Simulation summary

compound & space group & system & functional & electron affinity [eV] \\
\hline
CaIn2HfO6 & R3 & (10-14) surface, ending in O over O and O, from the bulk band edges & HSE & 3.85 \\